Calculated properties

We ran r2SCAN+rVV10 on a surface Ga atom (bonded to 3 O, and to F of the adsorbate; 0.1 Å above the adsorbate-free surface's top heavy atom) beside reacted WF6 (split into F5W (on Ga and O) and F (on Ga)) on pristine β-Ga2O3(010) (surface coverage 0.73 nm⁻²) (remark: the surface is metastable, as it has a lower form; other products may be lower) and found that its shortest bond length Ga-O is 1.76 Å, its longest bond length Ga-O is 1.96 Å and its bond length Ga-F (to the adsorbate) is 1.75 Å.